First-principles data

Within ωB97M-V//ωB97X-D3(BJ), the protolytic elimination of CH3OH from Si(OCH3)4 + HBr to form SiBr(OCH3)3 in the gas phase is found to have an enthalpy change of the reaction at 298 K of 17.4 kJ/mol, a reaction free energy ΔG at 100 °C and 1 bar of 10.2 kJ/mol, a reaction free energy ΔG at 200 °C and 1 bar of 7.7 kJ/mol, a reaction free energy ΔG at 300 °C and 1 bar of 5.1 kJ/mol and a reaction free energy ΔG at 400 °C and 1 bar of 2.5 kJ/mol. Within PBE0-D3(BJ)//ωB97X-D3(BJ), the formation of IrH(CH2CHCH2)(SiH3)(CO)3 from Ir(CH2CHCH2)(CO)3 and SiH4 by gas-phase oxidative addition (remark: the same calculation in ωB97M-V missed its lab check on transition metals' reaction enthalpies) is found to have an enthalpy change of the reaction at 298 K of -38.5 kJ/mol. Within r2SCAN-D4//ωB97X-D3(BJ), the formation of Ir(NH2)2Cl3 from IrCl3 and N2H4 by gas-phase oxidative addition (remark: the same calculation in ωB97M-V missed its lab check on transition metals' reaction enthalpies; strong spin-orbit coupling is left out) is found to have an enthalpy change of the reaction at 298 K of -306.7 kJ/mol. the protolytic elimination of CH4 from W(CH3)5Cl + HCl to form W(CH3)4Cl2 in the gas phase was studied in PW6B95-D3(BJ)//ωB97X-D3(BJ) (remark: the same calculation in ωB97M-V missed its lab check on transition metals' reaction enthalpies), where its enthalpy change of the reaction at 298 K equals -141.3 kJ/mol. Within PBE0-D3(BJ)//ωB97X-D3(BJ), the gas-phase abstraction Ir(CH3NC(CH3)NCH3)(CO)2 + CH3 → Ir(CH3NC(CH3)NCH2)(CO)2 + CH4 (Me-amd: N,N'-dimethylacetamidinate) (remark: the same calculation in ωB97M-V missed its lab check on transition metals' reaction enthalpies) is found to have an enthalpy change of the reaction at 298 K of -73.0 kJ/mol. Within ωB97M-V//ωB97X-D3(BJ), the reaction WOF4(g) + SiH2Cl2(g) → WO(SiHCl2)F3(g) + HF(g) (remark: not checked against measurements) is found to have an enthalpy change of the reaction at 298 K of 129.0 kJ/mol, a reaction free energy ΔG at 100 °C and 1 bar of 130.9 kJ/mol, a reaction free energy ΔG at 200 °C and 1 bar of 132.0 kJ/mol, a reaction free energy ΔG at 300 °C and 1 bar of 133.1 kJ/mol and a reaction free energy ΔG at 400 °C and 1 bar of 134.3 kJ/mol. Within r2SCAN-D4//ωB97X-D3(BJ), the gas-phase abstraction Al(CH3CH(CH3)O)(CH3)2 + Br → Al(CH3CH(CH3)O)(CH2)(CH3) + HBr is found to have an enthalpy change of the reaction at 298 K of 32.3 kJ/mol. the gas-phase oxidative addition Mo(CH2CHCHCH2)2 + CH4 → MoH(CH2CHCHCH2)2(CH3) was studied in ωB97M-V//ωB97X-D3(BJ) (remark: this method missed its lab check on transition metals' reaction enthalpies), where its enthalpy change of the reaction at 298 K equals -15.6 kJ/mol, its reaction free energy ΔG at 100 °C and 1 bar equals 47.6 kJ/mol, its reaction free energy ΔG at 200 °C and 1 bar equals 64.1 kJ/mol, its reaction free energy ΔG at 300 °C and 1 bar equals 80.4 kJ/mol and its reaction free energy ΔG at 400 °C and 1 bar equals 96.5 kJ/mol.